| crystal | system | method | remark | result |
|---|---|---|---|---|
| (101)-oriented alpha-cristobalite SiO₂ with 4.9 Q3 Si-OH surface sites per nm² | band of the Si-O stretch of OH bonded to Mg and Si (one mode per cell) at the reacting site after the step Mg-O-H* + Hf(NMe2)4 → Mg-O-Hf(NMe2)3* + HNMe2 (earlier: MgCp2 binds at O-H and loses Cp as CpH, then H2O replaces the grafted group's Cp with OH, releasing CpH), 1.6 nm² supercell | rev-vdW-DF2 | not checked against measurements; the product may have lower forms | infrared intensity I⊥ (per cell, field perpendicular to the surface plane) 57 km/mol |
| hydroxylated monoclinic HfO2(-111), with 2.3 terminal OH and 2.3 bridging OH per nm² | band of the antisymmetric Hf-O stretch of O bonded to three Hf and Ru (the higher in wavenumber of 2 such; one mode per cell) at the reacting site after the step O-H* + RuCp2 → O-Ru(C5H5)* + CpH, 1.3 nm² cell | rev-vdW-DF2 | not checked against measurements; the product may have lower forms; less sure, as it couples to atoms that were held | infrared intensity I⊥ (per cell, field perpendicular to the surface plane) 18 km/mol |
| O/Ru(0001) at θ = 1/4 ML, hcp hollow sites, (2×2) | band of the symmetric N-C stretch of CH3 bonded to N (4 modes per cell) at the reacting site after the step Hf(NMe2)4 → Hf(NMe2)3* + NMe2*, 1.0 nm² supercell | r²SCAN+rVV10 | not checked against measurements; the product may have lower forms | infrared intensity I⊥ (per cell, field perpendicular to the surface plane) 54 km/mol |
| otherwise H-passivated Si(001)-(2×1) surface | band of the bend of GeH bonded to Ge and two Si (2 modes per cell) at the reacting site after the step SiH4(g) → SiH3* + H* (at the two atoms of one dimer (bare Ge and bare Ge)), 2.4 nm² supercell | rev-vdW-DF2 | not checked against measurements; the product may have lower forms | infrared intensity I⊥ (per cell, field perpendicular to the surface plane) 0.5 km/mol |
| bare Al(111) | band of the C-O stretch of CO bonded to Mo (the higher in wavenumber of 2 such; one mode per cell) at the reacting site after the step Mo(CO)6 → Mo(CO)5* + CO*, 1.1 nm² cell | rev-vdW-DF2 | not checked against measurements; the product may have lower forms | infrared intensity I⊥ (per cell, field perpendicular to the surface plane) 810 km/mol |
| pristine Mo(110) slab | band of the in-plane vibration of H bonded to three Mo (the lower in wavenumber of 2 such; one mode per cell) at the reacting site after the step N2H4 → NHNH2* + H* (N2H4 dissociates at a bond to H), 1.1 nm² supercell | r²SCAN+rVV10 | not checked against measurements; the product may have lower forms | infrared intensity I⊥ (per cell, field perpendicular to the surface plane) 0.0 km/mol |
| bare α-Al2O3(0001) | band of the antisymmetric C-H stretch of CH3 bonded to Si (5 modes per cell) at the reacting site after the step SiMe3Cl → SiMe3* + Cl*, 1.4 nm² cell | DFT (PBEsol) | not checked against measurements; other bonds also changed, which the equation doesn't show; the product may have lower forms; rough, from few k-points | IR intensity per cell summed over both in-plane directions 59 km/mol |
| β-phase Si₃N₄ (0001) surface with areal densities of 6.0 NH₂/nm² and 6.0 NH/nm² | band of the rock of CH3 bonded to N (mixed with the antisymmetric deformation of CH3 bonded to N; the highest in wavenumber of 3 such; one mode per cell) at the reacting site after the step N-H* + Mo(NtBu)2(NMe2)2 → N-Mo(NtBu)2(NMe2)* + HNMe2, 1.5 nm² supercell | DFT (PBEsol) | not checked against measurements; the product may have lower forms; rough, from few k-points | IR intensity per cell summed over both in-plane directions 60 km/mol |
| pristine Rh(111) slab | band of the W-Cl stretch of Cl bonded to Rh and W (mixed with the Rh-Cl stretch of Cl bonded to Rh and W; one mode per cell) at the reacting site after the step WCl5 → WCl4* + Cl*, 1.0 nm² supercell | DFT (PBEsol) | not checked against measurements; the product may have lower forms | infrared intensity I⊥ (per cell, field perpendicular to the surface plane) 0.3 km/mol |
| amorphous InGaZnO₄ slab bearing 6.9 OH per square nanometer of surface | band of the O-H stretch of OH bonded to Ga (one mode per cell) at the reacting site after the step O-H* + SiMe3(NMe2) → O-SiMe3* + HNMe2, 1.2 nm² supercell | DFT (PBEsol) | not checked against measurements; one small patch, and a learned potential made the glass; the product may have lower forms; rough, from few k-points | IR intensity per cell summed over both in-plane directions 47 km/mol |
| pristine W(110) slab | band of the S-C stretch of CH2 bonded to C and S (one mode per cell) at the reacting site after the step EtSH → SEt* + H* (EtSH dissociates at a bond to H), 1.1 nm² supercell | DFT (PBEsol) | not checked against measurements; the product may have lower forms | infrared intensity I⊥ (per cell, field perpendicular to the surface plane) 1.0 km/mol |
| bare Cu(111) | band of the bend of CH bonded to two C and Cu (the 8th highest in wavenumber of 8 such; one mode per cell) at the reacting site after the step RuCp2 → Ru(C5H5)* + C5H5*, 0.9 nm² cell | DFT (PBEsol) | not checked against measurements; the product may have lower forms | infrared intensity I⊥ (per cell, field perpendicular to the surface plane) 0.0 km/mol |
| Ge(100)-(2×1), with one H on each dimer atom | band of the umbrella of CH3 bonded to C (mixed with the wag of CH2 bonded to C and N; 3 modes per cell) at the reacting site after the step Ge-H* + Hf(NEtMe)4 → Ge-Hf(NEtMe)3* + HNEtMe, 1.3 nm² cell | DFT (PBEsol) | not checked against measurements; the product may have lower forms | infrared intensity I⊥ (per cell, field perpendicular to the surface plane) 20 km/mol |
| bare InAs(110) | band of the antisymmetric deformation of CH3 bonded to Si (mixed with the antisymmetric deformation of CH3 bonded to N; 7 modes per cell) at the reacting site after the step SiMe3(NMe2) → SiMe3* + NMe2*, 1.6 nm² supercell | rev-vdW-DF2 | not checked against measurements; the product may have lower forms | infrared intensity I⊥ (per cell, field perpendicular to the surface plane) 6.0 km/mol |
| otherwise clean Si0.75Ge0.25(001)-2×1 | band of the Si-H stretch of SiH bonded to three Si (one mode per cell) at the reacting site before the step Cl* + H* → HCl(g) (at the two atoms of one dimer (Si-Cl and Si-H)), 2.4 nm² cell | DFT (PBEsol) | not checked against measurements; rough, from few k-points | IR intensity per cell summed over both in-plane directions 17 km/mol |
| NH₂/H-terminated GaN(10-10) (one NH₂ on each surface Ga, one H on each surface N) | band of the rock of NH2 bonded to Ga (one mode per cell) at the reacting site after the step N-H* + SiMe3(NMe2) → N-SiMe3* + HNMe2, 1.0 nm² supercell | DFT (PBEsol) | not checked against measurements; another conformer than in r2SCAN+rVV10; the product may have lower forms | infrared intensity I⊥ (per cell, field perpendicular to the surface plane) 1.0 km/mol |
| hydroxylated hexagonal La2O3(0001), with 10.0 OH per nm² | band of the O-H stretch of weakly hydrogen-bonded OH bonded to three La (the lower in wavenumber of 2 such; one mode per cell) at the reacting site before the step O-H* + HfCl4 → O-HfCl3* + HCl, 1.2 nm² cell | DFT (PBEsol) | not checked against measurements; one of several forms of this termination | infrared intensity I⊥ (per cell, field perpendicular to the surface plane) 4.6 km/mol |